amorphous InGaZnO4 of low density (4.75 g/cm³), In atom (with a share of the trapped electrons; neighbours O at 2.13, 2.20, 2.25 and 2.26 Å; nearest metal Zn at 2.61 Å; 2.6 Å from the defect) at interstitial H (charge -1; as a hydroxyl; nearest metals Zn at 2.3 Å, Ga at 2.3 Å, In at 2.6 Å, In at 2.8 Å and In at 2.8 Å)
functional: r2SCAN
remark: a learned potential made the glass; it may ionize in a larger cell; metals trap two of the electrons, and in HSE06 such forms are almost never as stable as charge +1; includes a lasting rearrangement of the glass
excess s-electron population in the atomic sphere over that of the same atom in the absence of the defect: 0.09